{"formula": "initially bare β-Si3N4(10-10), then modified (added HF: 0.8 per nm²)", "case": "recoil ejection of NH from the surface, kick along the outward normal to the group NH as a whole, which has 2 N-Si bonds to the surface and whose N lies 2.06 Å below the highest atom, 1.32 nm² cell at 0 K, one trajectory after a recoil of 9.198 eV", "xc": "r2SCAN molecular dynamics", "force pulling the NH back (at 5.15 fs) [eV/Å]": 6.98, "force pulling the NH back (at 11.48 fs) [eV/Å]": 5.96, "force pulling the NH back (at 21.35 fs) [eV/Å]": 2.21, "force pulling the NH back (at 34.05 fs) [eV/Å]": 0.79, "force pulling the NH back (at 51.27 fs) [eV/Å]": 0.38, "force pulling the NH back (at 71.26 fs) [eV/Å]": 0.04}